First-principles data

Calculations on the reaction Sc(N(CH3)2)2* + H* → Sc(N(CH3)2)* + HN(CH3)2* on Sc/Si-terminated ScSi(010) (axes c < a < b) with RPBE//rev-vdW-DF2 (remark: this method puts whole depositions too far uphill) yield a ΔE_rxn (species adsorbed separately) of 1.05 eV.
Calculations on the reaction Si-O + CH3OH → Si-OCH3 + H-O of one molecule with one Si-O bond in porous low-k organosilicate glass (SiCOH) with two methyl groups per three Si atoms (simulated as Si27C18O45H54) (lowest found in a search over such bonds) with r2SCAN+rVV10 (remark: this method missed its lab check on reaction energies; the glass is a bond-switching model) yield a reaction energy relative to the gas-phase molecule and the pristine glass (negative = exothermic) of -0.44 eV.